Calculated properties

- gallium phosphate [I-4]: BLYP formation energy -1.99 eV/atom [lab value: GaPO4 (trigonal, P3121): formation enthalpy -1413 kJ/mol]
- Al6CuNi5 [Immm]: r²SCAN formation energy -0.46 eV/atom
- MnAlTe [F-43m]: PBEsol (remark: not the ground state) formation energy 0.57 eV/atom
- MgTaIr2 [P4/mmm]: mBEEF formation energy -0.58 eV/atom
- ordered InP0.2Sb0.8 [I-4]: optPBE-vdW formation energy -0.12 eV/atom
- Mg2CdCuS4 [R3m]: r²SCAN formation energy -0.99 eV/atom
- HfTeH2 [R3m]: PET-OMAD-S (machine-learned potential) formation energy -0.59 eV/atom
- Sn3Si5GeC3 [Cm]: LAK (remark: doubtful: it includes the strain energy of another functional's geometry) formation energy 0.40 eV/atom